First-principles data

## YInSe₃(1 0 0) (P2₁/m), 7.0 Å thin film
HSE06 results
calculated bandgap energy: 2.8 eV

## Ga₃Al₂P₂Sb₃(0 1 0) (Cm), 4.1 Å thin film
N12-SX results
calculated bandgap energy: 2.2 eV

## TiV₂Se₆ (C2/m), two-dimensional structure, 2L
HISS results
calculated bandgap energy: 0.0 eV

## Mg₄In₄Sn(0 0 1) (I4/mmm), 4.4 Å thin film
HSEsol results
calculated bandgap energy: 0.0 eV